Simulation summary

Formula; Space group; Case; Method; Remark; Result
Lu2ScInGaN5; Imm2; -; r2SCAN-L; doubtful: it includes the strain energy of another functional's geometry; mixing energy relative to Sc3InGaN5 and Lu3InGaN5 in the Imm2 structure 8.127 meV atom⁻¹
Be2SnGeAs4; I-4; -; WC; -; formation energy from the elements -0.16 eV per atom
Sc3In; P63/mmc; fixed Ti3In cell; OFR2; -; average DOS within approximately ±0.2 eV of the Fermi level 1.604 states/eV per atom
Ba2STe; P4/mmm; -; PET-OMat-S (machine-learned potential); -; cell volume per atom 39.5 Å3/atom
Y4HfZrN6; C2/m; (001) biaxial strain, ε_∥ = -3.6%, ε_⊥ = 0; PBEsol; -; lowest zone-center optical phonon frequency (negative if imaginary) 146.2 cm^-1
Mg3Au2Zn; P4/mmm; -; LDA (VWN); -; theoretical bandgap 0.00 eV
LiLa2TaO6; P21/c; -; HSE06+BSE; doubtful; "binding energy of the first direct exciton 0.841 eV; lowest dipole-allowed exciton energy 4.956 eV; n_BSE(589 nm) 2.187"
In2PAs; C2/m; -; PBEsol; without LO-TO splitting; top zone-centre optical mode 439 cm^-1
ZnNi2Ga; P4/mmm; -; r2SCAN; -; lowest zone-center optical phonon frequency (negative if imaginary) 158.1 cm^-1
InGa4NAs4; R3m; -; PET-MAD-S 1.6 (machine-learned potential); -; cell volume per atom 21.2 Å3/atom
Ag3Te2; P4mm; -; WC; -; average DOS within approximately ±0.2 eV of the Fermi level 0.497 states/eV per atom
Sr2PbGeO4; Pmm2; -; PBEsol; -; formation energy from the elements -1.99 eV per atom
GaAl3N4; Pm; -; PBEsol; without LO-TO splitting; top zone-centre optical mode 727 cm^-1
Ti3CN2; Immm; -; LDA; doubtful: it includes the strain energy of another functional's geometry; formation energy from the elements -1.79 eV per atom
SrZn2N2; P-3m1; -; PBEsol; -; cell volume per atom 13.3 Å3/atom
YLuH4; P4/nmm; 2 + 2 superlattice; r2SCAN+D3(BJ)-ATM; -; average DOS within approximately ±0.4 eV of the Fermi level 0.193 states/eV per atom